## Bi1 La1 Sb1 Y1 (R3m), Se_Sb center, 1 out of 7
DFT (LDA) results
remark: doubtful: it includes the strain energy of another functional's geometry
substitutional energy: -1.63 eV